{"formula": "RhRu3", "sg": "P63/mmc", "xc": "r2SCAN+SOC", "remark": "doubtful", "electronic DOS in a window of about ±0.2 eV centered on the Fermi energy [states/eV per atom]": 0.923}
{"formula": "Pt₅GaP", "sg": "P4/mmm, no. 123", "case": "-1.5% uniaxial strain parallel to [110]", "xc": "rMS-RPBEl", "electronic DOS in a window of about ±0.2 eV centered on the Fermi energy [states/eV per atom]": 0.177, "strain energy per atom [meV per atom]": 3.808, "σ (uniaxial, tension positive) [GPa]": -5.542}
{"formula": "BaNa2Mg", "sg": "Fm-3m", "xc": "HSE06", "electronic DOS in a window of about ±0.2 eV centered on the Fermi energy [states/eV per atom]": 0.801, "Fermi velocity averaged over the Fermi surface [10⁵ m/s]": 4.676, "polycrystalline shear modulus in the Voigt-Reuss-Hill approximation [GPa]": 3.68, "Hill-averaged Young's modulus [GPa]": 10.03, "single-crystal elastic constant C11 [GPa]": 14.65, "single-crystal elastic constant C12 [GPa]": 11.18}
{"formula": "PtNiGe₂Si₂", "sg": "R-3m, no. 166", "case": "+2.4% uniaxial strain parallel to [0001]", "xc": "AM05", "electronic DOS in a window of about ±0.2 eV centered on the Fermi energy [states/eV per atom]": 0.349}
{"formula": "SrAuSn", "sg": "P4/nmm", "xc": "HSE06", "electronic DOS in a window of about ±0.2 eV centered on the Fermi energy [states/eV per atom]": 0.500}
{"formula": "Sc₂ZrN₃", "sg": "Immm, no. 71", "xc": "BEEF-vdW", "electronic DOS in a window of about ±0.2 eV centered on the Fermi energy [states/eV per atom]": 0.199}
{"formula": "rock-salt InN", "sg": "Fm-3m", "case": "+6.75% shear strain between [110] and [001]", "xc": "optB88-vdW", "electronic DOS in a window of about ±0.2 eV centered on the Fermi energy [states/eV per atom]": 0.074, "strain energy per atom [meV per atom]": 21.73, "tangential stress [GPa]": 7.953}
{"formula": "BaCrNiAs₂", "sg": "I-4m2, no. 119", "case": "under 4 GPa", "xc": "vdW-DF-cx", "electronic DOS in a window of about ±0.2 eV centered on the Fermi energy [states/eV per atom]": 0.508, "DOS spin polarization near EF [%]": 60.34, "largest local spin magnetic moment μ_spin [Bohr magnetons]": 2.237}
{"formula": "BaRh₃B₂", "sg": "P6/mmm, no. 191", "xc": "r²SCAN", "electronic DOS in a window of about ±0.2 eV centered on the Fermi energy [states/eV per atom]": 0.295, "direction-averaged Drude plasma frequency [eV]": 3.679, "ab-plane unscreened plasma frequency [eV]": 3.177, "Drude plasma energy ħω_p along the c axis [eV]": 4.518, "product of resistivity and electron mean free path, averaged over directions [10⁻¹⁶ Ω m²]": 20.10, "resistivity–mean free path product in the basal plane [10⁻¹⁶ Ω m²]": 26.47}
{"formula": "LaIr", "sg": "R-3m, no. 166", "xc": "WC", "electronic DOS in a window of about ±0.2 eV centered on the Fermi energy [states/eV per atom]": 0.906}
{"formula": "BaMg₂Cu", "sg": "R3m, no. 160", "case": "constrained to the BaMg₂Au lattice", "xc": "HSE06", "electronic DOS in a window of about ±0.2 eV centered on the Fermi energy [states/eV per atom]": 0.594, "Fermi velocity averaged over the Fermi surface [10⁵ m/s]": 5.660}
{"formula": "SrAlSi", "sg": "I4₁md, no. 109", "xc": "LDA", "electronic DOS in a window of about ±0.2 eV centered on the Fermi energy [states/eV per atom]": 0.432}